First-principles data

At the DFT-PBEsol level, Te_Si (site 1 of 2) in silicon(IV) oxide [C2/c] (1 out of 12) shows a ΔE_sub of 6.70 eV.

At the DFT-HSE06 level, Sr_Ca in ordered Ba0.75Ca0.25 [C2/m] (1 out of 8) shows a ΔE_sub of -0.06 eV.

According to PET-OMat-S (machine-learned potential), Na_Zr in ZrRu3C [Pm-3m] (1 out of 8) has a ΔE_sub of 3.33 eV.

At the DFT-HSE06 level, Cu_Au in Ba2Pd4AuGe3 [P-4m2] (1 out of 4) shows a ΔE_sub of 0.31 eV.

According to r2SCAN+SOC, Ga_Si in Ta2Co3Si [P63/mmc] (1 out of 6) (remark: doubtful: it includes the strain energy of another functional's geometry) has a ΔE_sub of 1.29 eV.

According to vdW-DF3-opt2, Cu substituting for Au (next to 4 Ag and 8 Au) in Au5Ag4 [I4/mmm] (1 in 15) (remark: doubtful: it includes the strain energy of another functional's geometry) has a ΔE_sub of 0.22 eV.

According to DFT-PBEsol, Cr_Si in orthorhombic dibarium silicate [Pnma] (1 out of 4) has a ΔE_sub of 3.66 eV.

At the DFT-PBEsol level, In_Zr (6-fold site) in Zr3AlC2 MAX phase (1 out of 18) shows a ΔE_sub of 5.43 eV.

At the SevenNet-0 (machine-learned potential) level, Re_Ir in IrGe4 [P3121] (1 out of 6) shows a ΔE_sub of 1.06 eV.

At the rVV10 level, S_Te (next to 3 As) in Sn2As2Te5 [P-3m1] (1 out of 20) shows a ΔE_sub of -0.18 eV.

At the DFT-r2SCAN level, Ga substituting for Ag in Ag2CO3 [P21/m] (1 in 12) shows a ΔE_sub of -1.09 eV.

According to N12, Y substituting for Ca in Sr2CaCu2 [P4/mbm] (1 in 6) has a ΔE_sub of 0.30 eV.